Simulation summary

At the PET-MAD, in a cluster expansion on structures that the potential relaxed and DFT didn't level, Bi<sub>2</sub>Mg<sub>2</sub>Te<sub>5</sub> [P-3m1] (pair: Bi Mg) (remark: or higher, for two elements that lie mostly apart) shows an onset temperature of the fully disordered phase (ML-potential cluster expansion) of 4000 K.